Calculated properties

With DFT-r2SCAN, we obtain for Pd5Pt5Al2 in C2/m a bulk modulus of 213 GPa.
With r2SCAN+U+rVV10, we obtain for dehydrated dioptase (copper metasilicate) a bulk modulus of 89 GPa.
With DFT-r2SCAN, we obtain for BaCa2Zn in P4mm a bulk modulus of 19 GPa.
With DFT-r2SCAN, we obtain for Zr5Si2As2 in Cmce a bulk modulus of 136 GPa.